Q: What does HSE give for the (100) surface of BaMgAg in P4/nmm (11.7 Å film)?
A: The work function is 2.8 eV.

Q: What does vdW-DF2 give for La_{Y} in YCu₃Al₂ in Cmcm (1 of 4 replaced) (remark: doubtful: it includes the strain energy of another functional's geometry)?
A: The substitution energy is -0.3 eV.

Q: What does GGA-PBEsol give for Ge_{Ga} in Ru₃FeGa₂ in P4/mmm (1 of 8 replaced)?
A: The density of states within about 0.4 eV of the Fermi level is 0.751 states/eV per atom, the spin polarisation near the Fermi level is -0.17 %, the net spin moment of the cell is 0.171 μB and the largest spin moment on one atom is 2.535 μB.

Task: estimate the r²SCAN result for the (100) surface of Fe5Co4Ge in C2/m (17.2 Å film).
Answer: mean distance to the nearest neighbour 2.419 Å, distance between the film's outermost nuclei 16.12 Å and shortest distance between two atoms 2.370 Å